Computed values

Crystal & Symmetry & System & Functional & Remark & Result \\
\hline
NiPt$_{4}$Sr$_{2}$Si$_{3}$ & P-4m2 & neutral Si monovacancy ($\mathrm{V_{Si}}$) (5-fold site), simulation box of 30 atoms & DFT (LDA) & - & electronic density of states near the Fermi level (within about 0.4 eV) 0.657 states/eV per atom \\
NiScMg & - & slab cut parallel to the (001) plane, about 8 Å thick, orientation given in the ordered crystal's axes, with cadmium in place of the outermost magnesium & DFT-PBEsol & - & mean nearest-neighbor separation 2.542 Å; vertical distance between the top and bottom atoms 5.690 Å; distance from a substituted site to the nearest host atom in the film 2.660 Å \\
Cu$_{2}$LuLaO$_{2}$Se$_{2}$ & P4mm & Sb incorporated on the Se sublattice ($\mathrm{Sb_{Se}}$) (site 2 of 2), substituted fraction x = 1/8 & optB88-vdW & doubtful: it includes the strain energy of another functional's geometry & substitutional energy 2.03 eV \\
Pt8Ag & P-31m & - & PET-OMAD-S (machine-learned potential) & - & formation energy 0.02 eV per atom \\
stannite copper cadmium tin selenide & I-42m & Ta incorporated on the Sn sublattice ($\mathrm{Ta_{Sn}}$), substituted fraction x = 1/4 & DFT (LDA) & doubtful & total magnetization of the cell 0.251 μB; maximum local spin moment 0.102 μB \\
ZnW$_{2}$Ti$_{3}$ & - & slab cut parallel to the (110) plane, approximately 9 Å thick, with Hf on the outermost Ti sites & PBEsol+DMFT & - & largest persistent d-electron local moment in the paramagnet 0.100 μB; largest instantaneous d-shell magnetic moment 1.629 μB; mass enhancement m*/m 1.038 \\
Rh$_{2}$Ru & I4/mmm & (001) surface plane, 22.7 Å thick film & r2SCAN+SOC & - & electronic density of states near the Fermi level (within about 0.2 eV) 1.027 states/eV per atom \\
VCrCsCl$_{6}$ & P312 & - & PBEsol+DMFT & - & calculated band gap 2.80 eV \\
Mo$_{4}$Nb & Fmmm & (010) surface plane, 4.5 Å thick film & DFT (r2SCAN) & - & electron work function 4.48 eV \\
ordered Ta$_{0.5}$Nb$_{0.5}$Mo & Cmm2 & - & hybrid DFT (HSE06) & - & electronic density of states near the Fermi level (within about 0.2 eV) 0.590 states/eV per atom; mean Fermi velocity ⟨v$_{F}$⟩ 6.633 10⁵ m/s \\
Pt$_{7}$VGe$_{2}$ & I4/mmm & Hf incorporated on the vanadium sublattice ($\mathrm{Hf_{V}}$), substituted fraction x = 1/5 & DFT-PBEsol & - & substitutional energy -2.55 eV \\
NpOI & P4/nmm & - & r2SCAN+D3(BJ) & - & formation energy -2.64 eV per atom \\